Compound; Symmetry; Functional; Remark; Result
orthorhombic silver metagermanate (Ag2GeO3); P2_12_12_1, no. 19; HSE06 + SOC; -; undoped conductivity σ divided by scattering time τ at 600 K 2.6e-05 ×10¹⁸ per Ω m s
orthorhombic Ca2MgSb2 (calcium magnesium antimonide); Cmc2_1, no. 36; r2SCAN + SOC; The undoped crystal's own electrons and holes change the coefficient by 10 μV/K or more up to 10¹⁸ per cm³ at 900 K, and the second set's often at heavier doping and lower temperature too. Those values hang on the gap, and on giving electrons and holes the same relaxation time. r2SCAN usually makes a gap too narrow. HSE06 gives these bands a gap of 0.85 eV; "relaxation-time-normalized electrical conductivity of the undoped crystal parallel to the a axis at room temperature 2.3e-06 ×10¹⁸ per Ω m s; σb/τ (undoped, 300 K) 8.8e-07 ×10¹⁸ per Ω m s; intrinsic σ/τ along c at room temperature 1.7e-06 ×10¹⁸ per Ω m s"
orthorhombic KCuS (potassium copper sulfide); Pnma, no. 62; r2SCAN + SOC; -; "relaxation-time-normalized electrical conductivity of the undoped crystal parallel to the a axis at 900 K 2.2e-05 ×10¹⁸ per Ω m s; σb/τ (undoped, 900 K) 0.00026 ×10¹⁸ per Ω m s; intrinsic σ/τ along c at 900 K 3.5e-05 ×10¹⁸ per Ω m s"
cubic magnesium plumbide (Mg2Pb); Fm-3m, no. 225; HSE06 + SOC; -; "undoped conductivity σ divided by scattering time τ at room temperature 22 ×10¹⁸ per Ω m s; undoped conductivity σ divided by scattering time τ at 600 K 27 ×10¹⁸ per Ω m s; undoped conductivity σ divided by scattering time τ at 900 K 34 ×10¹⁸ per Ω m s"
Ag2ZnSnTeS3; Cm; r2SCAN + SOC; The undoped crystal's own electrons and holes change the coefficient by 10 μV/K or more up to 10¹⁹ per cm³ at 600 K and up to 10²⁰ at 900 K, and the second set's often at heavier doping and lower temperature too. Those values, of which some even have their sign reversed, hang on the gap, and on giving electrons and holes the same relaxation time. r2SCAN usually makes a gap too narrow. HSE06 gives these bands a gap of 0.89 eV; undoped conductivity σ divided by scattering time τ at 900 K 1.0 ×10¹⁸ per Ω m s
trigonal W3MoSe6S2; P3m1, no. 156; r2SCAN + SOC; The undoped crystal's own electrons and holes change the coefficient by 10 μV/K or more up to 10¹⁸ per cm³ at 600 K and up to 10¹⁹ at 900 K, and the second set's often at heavier doping and lower temperature too. Those values, of which some even have their sign reversed, hang on the gap, and on giving electrons and holes the same relaxation time. r2SCAN usually makes a gap too narrow. HSE06 gives these bands a gap of 0.78 eV; "intrinsic σ/τ along c at room temperature 1.3e-06 ×10¹⁸ per Ω m s; intrinsic σ/τ along c at 600 K 0.00067 ×10¹⁸ per Ω m s; intrinsic σ/τ along c at 900 K 0.0096 ×10¹⁸ per Ω m s"
BaPd(SeO3)2; C2/c; r2SCAN + SOC; -; "undoped electrical conductivity over relaxation time along the best-conducting direction at 900 K 0.00012 ×10¹⁸ per Ω m s; second-highest principal conductivity over scattering time at 900 K without doping 5.1e-05 ×10¹⁸ per Ω m s"
low-pressure magnesium boron nitride; -; r2SCAN + SOC; -; undoped conductivity σ divided by scattering time τ at 900 K 0.00014 ×10¹⁸ per Ω m s
monoclinic CuNb13O33 (copper niobium oxide); C2/m, no. 12; HSE06 + SOC; -; undoped conductivity σ divided by scattering time τ at 900 K 3.1e-05 ×10¹⁸ per Ω m s
trigonal Sb4SiTe7; P-3m1, no. 164; HSE06 + SOC; -; undoped conductivity σ divided by scattering time τ at 900 K 2.6 ×10¹⁸ per Ω m s
Nb4AlC3; P63/mmc; HSE06 + SOC; -; "undoped conductivity σ divided by scattering time τ at room temperature 210 ×10¹⁸ per Ω m s; undoped conductivity σ divided by scattering time τ at 600 K 210 ×10¹⁸ per Ω m s; undoped conductivity σ divided by scattering time τ at 900 K 210 ×10¹⁸ per Ω m s"
trigonal Cu2GaAlO4 (copper gallium aluminum oxide); P-3m1, no. 164; r2SCAN + SOC; -; undoped conductivity σ divided by scattering time τ at 900 K 0.00053 ×10¹⁸ per Ω m s